DFT results

Within PBEsol+DMFT at 600 K with a fixed double counting, paramagnetic, ZrNi₄Zn [F-43m] (double counting: fixed, kelvin: 600) is found to have a paramagnet's gap by DMFT of 0.0 eV, a mass enhancement by DMFT of 1.40, an electronic heat capacity coefficient γ by DMFT, per formula unit of 10.2 mJ/(mol K²), a paramagnet's largest lasting local moment along one axis by DMFT of 0.10 μB and a largest instantaneous local moment along one axis by DMFT of 1.00 μB.
NiTe₂O₅ [Pnma] (double counting: following, kelvin: 600) was studied in r2SCAN+DMFT at 600 K, paramagnetic, where its paramagnet's gap by DMFT equals 4.2 eV, its paramagnet's largest lasting local moment along one axis by DMFT equals 1.88 μB and its largest instantaneous local moment along one axis by DMFT equals 1.92 μB.